DFT results

formula	space group	case	theory	remark	result
BeZnSiGeAs4	I-4	-	DFT-r2SCAN	-	bulk modulus B 78 GPa
KNaTeBr6	P312	neutral potassium interstitial (K_{i}), relative to the pure elements, supercell of 27 atoms	DFT (LDA)	doubtful: it includes the strain energy of another functional's geometry	E_form -2.8 eV
Zr4Si4Te2SeS	I4mm	-	DFT-r2SCAN	-	arithmetic mean of the Voigt and Reuss shear moduli 52.24 GPa; Young's modulus E in the Hill approximation 120.8 GPa; formation energy referenced to the P4mm phases of Zr2Si2TeSe and Zr2Si2TeS 2.821 meV atom⁻¹; ν_VRH 0.156; isotropic aggregate V_P 4.742 km/s; polycrystalline shear wave velocity 3.027 km/s
CrTiZrN3	I4mm	neutral Cr-on-Zr antisite, 30-atom cell	DFT-PBEsol	-	N(E) within ~0.4 eV of E_F 0.380 states/eV per atom; spin polarization P close to the Fermi level -8.68 %; total magnetic moment per cell 13.22 μB; largest atomic spin magnetic moment 2.171 μB